First-principles data

YSeI in Pmmn, no. 59 / rVV10 / hole mass (harmonic mean over directions) 0.805 m_e / shear modulus (Hill average) 15.12 GPa / Young's modulus (Hill average) 37.14 GPa / Poisson's ratio (Hill average) 0.228
BaCaPI in R3m, no. 160 / WC+SOC / hole mass (harmonic mean over directions) 0.728 m_e
Zn2AsBr in I-42d, no. 122 / r²SCAN / hole mass (harmonic mean over directions) 0.729 m_e
K2CaPbBr6 in R3 / TASK / hole mass (harmonic mean over directions) 2.930 m_e
SrHgF4 in P4/mmm, no. 123 / BLYP / hole mass (harmonic mean over directions) 2.250 m_e
Mg2CdTeO6 in R3, no. 146 / GGA-PBEsol / hole mass (harmonic mean over directions) 1.862 m_e / shear modulus (Hill average) 56.63 GPa / Young's modulus (Hill average) 149.1 GPa / elastic constant C11 236.3 GPa / elastic constant C12 110.3 GPa
SrPbLaTaO6 in Cm, no. 8 / OFR2 (remark: doubtful) / hole mass (harmonic mean over directions) 2.192 m_e
CsIF6 in R-3m, no. 166 / r²SCAN (remark: doubtful) / hole mass (harmonic mean over directions) 5.246 m_e
Pt2S2ClF3 in P1, no. 1 / r²SCAN+rVV10 / hole mass (harmonic mean over directions) 2.350 m_e / shear modulus (Hill average) 10.96 GPa / Young's modulus (Hill average) 28.43 GPa / Poisson's ratio (Hill average) 0.297
MgHfO3 in Cmcm, no. 63 / mBEEF / hole mass (harmonic mean over directions) 0.898 m_e
CsGaC2S6 in R-3, no. 148 / mBJ / hole mass (harmonic mean over directions) 1.789 m_e
Cs2TaSBr5 in I4mm, no. 107 / r²SCAN+rVV10 (remark: doubtful) / hole mass (harmonic mean over directions) 1.362 m_e
NaLaHf2O6 in R3 / vdW-DF-C09 (remark: doubtful) / hole mass (harmonic mean over directions) 3.652 m_e
CdAlInO4 in Imma / HSE (remark: doubtful) / hole mass (harmonic mean over directions) 1.370 m_e
GaB4As4Sb in I-4, no. 82 / GGA-PBEsol / hole mass (harmonic mean over directions) 0.267 m_e / shear modulus (Hill average) 93.23 GPa / Young's modulus (Hill average) 220.0 GPa / elastic constant C11 222.0 GPa / elastic constant C12 51.71 GPa / elastic constant C13 67.60 GPa
Li2ZrGeN2O2 in Pmm2, no. 25 / r²SCAN (remark: doubtful) / hole mass (harmonic mean over directions) 0.791 m_e
I3F in Cmc21, no. 36 / r²SCAN+D4 / hole mass (harmonic mean over directions) 1.736 m_e
Ba2Ca2SiGeO8 in Pm / GAM (remark: doubtful) / hole mass (harmonic mean over directions) 2.952 m_e
Li4AuNI2 in Immm, no. 71 / r²SCAN (remark: doubtful) / hole mass (harmonic mean over directions) 0.805 m_e
K2CdGeSe4 in I-4, no. 82 / DFT-LDA / hole mass (harmonic mean over directions) 0.560 m_e
LuScIn2N4 in Cmmm / GGA-PBEsol (remark: doubtful: the gap is so narrow that the bands may be inverted) / hole mass (harmonic mean over directions) 0.484 m_e
CsRbH2Te2 in Pm, no. 6 / GGA-PBEsol / hole mass (harmonic mean over directions) 0.657 m_e
Ra2LaSbO6 in R-3, no. 148 / GGA-PBEsol (remark: doubtful) / hole mass (harmonic mean over directions) 9.295 m_e
MgInAlO4 in R3m, no. 160 / GGA-PBEsol / hole mass (harmonic mean over directions) 2.544 m_e / shear modulus (Hill average) 66.99 GPa / Young's modulus (Hill average) 177.2 GPa / elastic constant C11 255.7 GPa / elastic constant C12 133.1 GPa
Pb5STe4 in R3m, no. 160 / r²SCAN / hole mass (harmonic mean over directions) 0.800 m_e
Ag2ZnSiSe3S in P1, no. 1 / GGA-PBEsol (remark: doubtful) / hole mass (harmonic mean over directions) 0.883 m_e
InAlBP3 in Cm, no. 8 / r²SCAN / hole mass (harmonic mean over directions) 0.293 m_e
In3AlAsSb3 in R3m, no. 160 / TASK (remark: doubtful: the gap is so narrow that the bands may be inverted) / hole mass (harmonic mean over directions) 0.073 m_e
Rb2CaThO4 in P2/m, no. 10 / optB88-vdW / hole mass (harmonic mean over directions) 1.439 m_e
CaPtWO6 in P312, no. 149 / mBJ / hole mass (harmonic mean over directions) 2.630 m_e
FrLuTe2 in P63/mmc, no. 194 / GGA-PBEsol / hole mass (harmonic mean over directions) 0.356 m_e / shear modulus (Hill average) 17.80 GPa / Young's modulus (Hill average) 44.71 GPa / elastic constant C11 49.10 GPa / elastic constant C12 18.52 GPa
Li3Hg2In3Te8 in P-4, no. 81 / AM05 / hole mass (harmonic mean over directions) 0.296 m_e